Computed values

compound & symmetry & theory & calculated direct gap E$_g$,dir [eV] \\
\hline
AlSc$_4$Y$_3$N$_8$ & Pmmm & r²SCAN+D3(BJ) & 0.477 \\